Simulation summary

With DFT-r2SCAN, we obtain for wurtzite BeO (space group P63mc) a maximum longitudinal piezoelectric coefficient e_33* of 0.26 C m⁻², a maximum longitudinal piezoelectric strain constant of 0.6 pC/N, a highest shear-mode piezoelectric charge coefficient of 0.8 pC/N, a magnitude of the hydrostatic piezoelectric strain constant of 0.1 pC/N, a max. longitudinal piezo voltage constant g of 9.8 mV m/N and a max. thickness-mode k² of 0.2 %.